First-principles data

| crystal | symmetry | case | theory | average outward relaxation of the first-neighbor shell around the defect [Å] | max. displacement of host atoms [Å] |
|---|---|---|---|---|---|
| Pt7Ni5 | P2/m | neutral Ni vacancy (next to 6 Ni and 6 Pt), 24-atom cell | DFT-r2SCAN | -0.019 | 0.047 |